- karrooite (magnesium dititanate) in Cmcm, (001) surface plane, 9.9 Å film: DFT (PBE) electron affinity 3.8 eV
- rock-salt tin selenide in Fm-3m, (110) surface plane, 18.9 Å film: DFT (PBEsol) work function 4.2 eV [lab value: SnSe (Pnma): work function 3.9 eV]
- rhombohedral ordered In0.8Al0.2P in R3m: DFT (PBEsol) mean electron mass 0.08 electron masses
- tetragonal NbCo2Al in P4/mmm, (110) surface plane, 7.8 Å film: DFT (PBEsol) surface energy 2.6 J/m²